Simulation summary

DFT-r2SCAN run on MoW3O12 (I4mm), uniaxial strain ∥ [100]: +2.4%, transverse dimensions constant finished: median optical transition energy = 4.604 eV, energy relative to the unstrained structure = 12.41 meV/atom, longitudinal stress in uniaxial tension (+) or compression (−) = 11.90 GPa